Computed values

- reactant complex of the gas-phase protolysis Cu(dmap)2 + HN(CH3)2 → Cu(N(CH3)2)(dmap) + Hdmap, doublet; Hdmap: 1-dimethylamino-2-propanol, dmap: 1-dimethylamino-2-propoxide: PBE0-D3(BJ)//ωB97X-D3(BJ) (remark: not checked against measurements) relative enthalpy at 298 K (vs. separated reactants) -30.7 kJ/mol
- amorphous In-Ga-Zn-O (In:Ga:Zn = 1:2:1), O atom (bonded to 2 In and 2 Ga; 2.78 Å from the defect) at interstitial H (charge +1; as a hydroxyl; nearest metals Ga at 2.3 Å, Ga at 2.6 Å, In at 2.7 Å, Ga at 2.8 Å and In at 3.0 Å): HSE06 on r²SCAN geometries (remark: such values missed their lab check; a learned potential made the glass) C_Q (e²qQ/h) of ¹⁷O -2.20 MHz
- the reaction CH3CH2OH* → CH3CH2O* + H* on Pt(111): rev-vdW-DF2 (remark: not checked against measurements) reaction energy for separately adsorbed reactants and products 0.45 eV
- gaseous Hdmap, name: 1-dimethylamino-2-propanol: binary-encounter-Bethe (BEB) theory on G0W0 levels//ωB97X-D3(BJ) (remark: not checked against measurements) total ionisation cross section σ_ion for 10 eV electrons 0.128 Å², total ionisation cross section σ_ion for 12 eV electrons 0.572 Å², total ionisation cross section σ_ion for 15 eV electrons 2.02 Å², total ionisation cross section σ_ion for 20 eV electrons 5.95 Å², total ionisation cross section σ_ion for 30 eV electrons 12.1 Å², total ionisation cross section σ_ion for 50 eV electrons 17.4 Å²
- splitting of the Si–Si bond of the SiGe model cluster Si(OH)3-Si(SiH3)2GeH3 on reaction with the F⁻ anion under aqueous conditions, associative attack at 1 molar etchant, with 3 more water molecules included explicitly: LC-ωPBE-D3(BJ)/SMD//B3LYP-D4 (remark: this method missed its lab check) Gibbs free energy barrier at 25 °C (largest rise from the reactants or any preceding minimum) 52.2 kJ/mol, log10 of the reaction rate per bond in 1/s from the Eyring equation at 25 °C with 1 M etchant 3.7
- the reaction Si2H6* + Br* → SiH3SiH2* + HBr* on Si-terminated NbSi2(10-12) precovered with 6.5 Br per nm², 1.53 nm² cell: rev-vdW-DF2 (remark: this method missed its lab check on clean surfaces' barriers; the surface itself rearranges; an adsorbed state may be short-lived; the barrier may be too high, as the path starts above the reactants' lowest state; the layer rearranges into a higher form than its reference, and a lower one may exist) reaction barrier referenced to the separately adsorbed reactants 2.08 eV
- Co incorporated on an interfacial Al lattice site in a commensurate Al3Sc(111)/Ti(0001) heterostructure, substituted for Al at a distance of 1.2 Å from the interface, solute areal density 1/(0.87 nm²), lattice-matched with 1:4 surface cells at a relative rotation of 0°, Ti lattice strained -1.6% and -1.6%: DFT (r2SCAN) (remark: not checked against measurements; an idealized interface, with no sites tried inside the Ti) segregation energy relative to a substitutional site in bulk Al3Sc (negative = favorable segregation) 0.38 eV
- m-ZrO2, C(O) center, on O bonded to 3 Zr at 2.09 Å on average, magnetization 1 μB per cell at charge +1 and 0 μB per cell at charge 0, not the lowest-energy form at charge 0: DD-r²SCAN (remark: one charge is never the lowest (negative U); the host also self-traps holes; such values missed their lab check) emission FWHM at 0 K for hole capture in charge state 0 0.58 eV